- β-Si₃N₄(0001) with 6.0 × 10^14 cm⁻² NH₂ and 6.0 × 10^14 cm⁻² NH, etch step (*N)SiF3 + H2O(g) → *NH + SiF3(OH)(g) (H2O breaking the last Si-N back bond; once the site has reacted with 2 HF; the site also has a dative bond), surface unit cell of 1.50 nm²: r²SCAN+rVV10 (remark: the reference surface relaxed to a lower form) Bader charge of the reacting Si atom in the activated complex 3.33 e, Bader charge of the reacting N atom in the activated complex -2.27 e, Bader charge of the reacting O atom in the activated complex -1.29 e, Bader charge of the reacting H atom in the activated complex 0.60 e
- CH₂C on N-terminated ε-TaN(10-11): rev-vdW-DF2 nearest-neighbour C_ads–Ta_surf distance 2.15 Å, C-C bond length of the adsorbed species 1.40 Å, d(C–H) in the adsorbate 1.10 Å
- 4H-SiC [P63mc], vacancy of Si next to interstitial F, 4H polytype, charge -2, spin 1/2, on the quasi-cubic site of Si, about Cs symmetry, nucleus: C with 3 Si at 1.82 to 1.83 Å, with the most spin: DD-PBE0 on HSE06 geometries isotropic ¹³C hyperfine coupling constant 82.6 MHz, ¹³C anisotropic hyperfine parameter b (A∥ = a + 2b) 57.6 MHz, spin density integrated over the atom's Voronoi cell 0.623 electrons
- wurtzite CoO(0001) with 5.7 bridging OH per nm² (a model of native cobalt oxide), reaction OH* + BuSH → SBu* + H2O (BuSH = butanethiol), at a gas pressure of 10 Pa, in a 1.40 nm² simulation cell: transition-state theory on HSE06-D3(BJ)//r²SCAN+rVV10 (remark: r2SCAN+rVV10 missed its lab check on sticking probabilities; includes a rearrangement of the surface) log10 of the net turnover frequency in s⁻¹ at 150 °C, neglecting competing reactions 4.4, log10 of the net turnover frequency in s⁻¹ at 250 °C, neglecting competing reactions 4.4, log10 of the net turnover frequency in s⁻¹ at 350 °C, neglecting competing reactions 4.3, log10 of the net turnover frequency in s⁻¹ at 450 °C, neglecting competing reactions 4.3
- a Si dangling bond (backed by two Ge and one Si) near the interface of HfO2/SiO2 on Si0.75Ge0.25(001) strained to Si, 0.6 Å into the Si0.75Ge0.25 from interface 4, the lower (001) face of Si0.75Ge0.25 against SiO2, total charge -1, reaction: Si-H → H in one of that atom's back bonds: HISS (remark: one path at one site in one model; the bonds that change differ from those named; the same calculation in HSE06 missed its lab check) energy of the final state relative to the neutral passivated site alone and an electron at the conduction edge of Si0.75Ge0.25 1.81 eV
- Cs [Fm-3m], r2SCAN structure: r²SCAN with spin–orbit coupling + Boltzmann transport with a constant mean free path (remark: the same calculation in r2SCAN missed its lab check) ordinary Hall effect (OHE) coefficient at 295 K (weak field, negative for electrons) -7.62 ×10⁻¹⁰ m³/C
- H-terminated Si(001)-(2×1) under −1.5% in-plane strain, reaction H* + H* → H2(g) (recombinative desorption; both atoms leave one Si atom) with both atoms from the first of two neighbouring top atoms that aren't dimerised (SiH-H and SiH-H), surface cell area 2.29 nm²: transition-state theory on rev-vdW-DF2//r²SCAN+rVV10 (remark: r2SCAN+rVV10 missed its lab check on barriers; a higher saddle may lie on the way) log10 of the rate constant in s⁻¹ at 400 °C 1.1, log10 of the rate constant in s⁻¹ at 600 °C 4.3, log10 of the rate constant in s⁻¹ at 800 °C 6.3, log10 of the rate constant in s⁻¹ at 1000 °C 7.7
- O_i point defect near the interface of a-SiO₂ on a-InGaZnO₄, d = 3.0 Å from interface 2 into a-InGaZnO₄, first shell: 1 In / 1 O (charge +1), 3 In (charge -2): HSE06 (remark: one site in one model) total spin magnetization in charge state -1 1 μB, d_min of the O atom (bond to In, q = -1) 2.155 Å, IAO partial charge on O (charge state -1) -0.53 e, maximum Hirshfeld spin moment on a single atom (O), charge state -1 0.75 μB